Hg₄Se₂SnTe₃ in R3m, rhombohedral was studied in LDA (remark: doubtful: it includes the strain energy of another functional's geometry), where its energy of formation equals -0.19 eV per atom.
BeCdZn2Se4 in R3m was studied in PBEsol, where its energy of formation equals -0.62 eV per atom.